Computed values

Ni8Zn3Hg3Ge2 (space group Amm2, #38) by PBEsol (remark: doubtful: the cell and its end members may not have kept one structure) → mixing energy relative to Ni4Zn3Ge and Ni4Hg3Ge in the I4/mmm structure 56.23 meV/atom